{"compound": "Pt5Ag6 intermetallic", "system": "slab model of the (100) surface, ~9 Å thick ({211} of the parent cubic lattice), outermost Pt replaced by Pd", "method": "DFT-PBEsol", "work function [eV]": 4.85}
{"compound": "Hf2IrSi2", "space_group": "Immm", "system": "(100) surface, 3.8 Å film", "method": "DFT (LDA)", "work function [eV]": 4.32}
{"compound": "La3NPBi(001) surface", "space_group": "P21/m", "system": "t_film = 9.3 Å", "method": "DFT-PBEsol", "work function [eV]": 2.91}
{"compound": "CaNi4Ge6 (calcium nickel germanide)", "space_group": "I-42m", "system": "(001)-oriented surface, t_film = 13.1 Å", "method": "DFT-r2SCAN", "work function [eV]": 4.42}
{"compound": "Ta3B2 (tantalum boride)", "system": "slab model of the (101) surface, ≈9 Å thick, Ta → Nb substitution at the outermost Ta sites", "method": "DFT-r2SCAN", "work function [eV]": 3.79}
{"compound": "U2Ni2In intermetallic", "space_group": "P4/mbm", "system": "(100)-oriented surface, t_film = 11.2 Å", "method": "DFT-PBEsol", "remark": "doubtful", "work function [eV]": 3.34}
{"compound": "Sr8Ca intermetallic", "space_group": "I4/mmm", "system": "(110)-oriented surface, t_film = 17.6 Å", "method": "DFT-HSE06", "work function [eV]": 2.58}
{"compound": "La3CoAl3Si2 (lanthanum cobalt aluminum silicide)", "system": "slab model of the (10-10) surface, about 12 Å thick, orientation given in the ordered crystal's axes, with yttrium in place of the outermost lanthanum", "method": "DFT-PBEsol", "work function [eV]": 3.30}